Calculated properties

* pristine C54 TiSi2(001), surface Ti atom (bonded to 8 Si, and to S of the adsorbate; 0.1 Å below the adsorbate-free surface's top heavy atom) beside reacted SF4 (split into S (on Si and Ti), 3 × F (on Ti) and F (on Si and Ti)), surface coverage 0.64 nm⁻²: PBEsol ΔSCF on r2SCAN+rVV10 geometries (remark: its lab check passed, but had no case like this; the thin slab distorts; the surface is metastable, as it has a lower form; other products may be lower) Ti 2p3/2 binding energy shift relative to the substrate peak 0.41 eV
* (111) surface of TiN with a full NH overlayer where the next nitrogen layer would lie, surface Ti atom (bonded to 3 N, and to 2 F of the adsorbate; 0.9 Å above the adsorbate-free surface's top heavy atom) beside reacted SF6 (split into F4S (with no bond to the surface) and 2 × F (on Ti)), surface coverage 1.08 nm⁻²: PBEsol ΔSCF on r2SCAN+rVV10 geometries (remark: its lab check passed, but had no case like this; an idealized termination; other products may be lower) Ti 2p3/2 binding energy shift relative to the substrate peak 1.22 eV
* bare TiO2 anatase (101) surface, surface Ti atom (bonded to 5 O, and to O of the adsorbate; 0.8 Å below the adsorbate-free surface's top heavy atom; one of 2 alike) beside intact adsorbed RuO4, surface coverage 0.86 nm⁻²: r2SCAN ΔSCF on r2SCAN+rVV10 geometries (remark: its lab check passed, but had no case like this; less sure for a transition metal in a compound) Ti 2p3/2 binding energy shift relative to the substrate peak -0.11 eV, initial-state Ti 2p3/2 chemical shift referenced to the substrate signal -0.32 eV, final-state (screening) contribution to the Ti 2p3/2 binding energy shift from the substrate line 0.21 eV
* bare Ir(111), Ti atom (in C6H18N3Ti; bonded to 3 N, and to 3 Ir of the surface) of the adsorbed product of the step Ti(NMe2)4 → Ti(NMe2)3* + NMe2*, coverage 0.98 per nm²: RPBE ΔSCF on r2SCAN+rVV10 geometries (remark: not checked against measurements; the product may have lower forms; less sure for a transition metal in a compound) core-level Ti 2p3/2 binding-energy shift (relative to Ti bonded to 4 N in gaseous Ti(NMe2)4, after adding the adsorbate-free surface's work function) -0.29 eV
* (-111) face of monoclinic-phase HfO2 hydroxylated to 2.3 terminal and 2.3 bridging OH nm⁻² with 2.3 coadsorbed H2O nm⁻², Ti atom (in C9H21O3Ti; bonded to 3 O, and to 3 O of the surface) of the adsorbed product of the step O-H* + Ti(OiPr)4 → O-Ti(OiPr)3* + iPrOH, surface coverage 0.76 nm⁻²: PBEsol ΔSCF on r2SCAN+rVV10 geometries (remark: not checked against measurements; the product may have lower forms; less sure for a transition metal in a compound) core-level Ti 2p3/2 binding-energy shift (relative to Ti bonded to 4 O in gaseous Ti(OiPr)4) -0.05 eV
* bare (111)-oriented silver surface, Ti atom (in Cl3Ti; bonded to 3 Cl, and to 3 Ag of the surface) of the adsorbed product of the step TiCl4 → TiCl3* + Cl*, surface coverage 0.87 nm⁻²: r2SCAN ΔSCF on r2SCAN+rVV10 geometries (remark: not checked against measurements; the product may have lower forms; less sure for a transition metal in a compound) XPS chemical shift of Ti 2p3/2 vs. Ti bonded to 4 Cl in TiCl4(g) (adsorbate-free surface work function added) -5.21 eV, initial-state Ti 2p3/2 binding energy shift (vs. Ti bound to 4 Cl in gaseous TiCl4, work function of the adsorbate-free surface added) -1.33 eV, final-state (FS) term of the Ti 2p3/2 CLS (ref. Ti bound to 4 Cl in TiCl4 gas, adsorbate-free surface WF added) -3.88 eV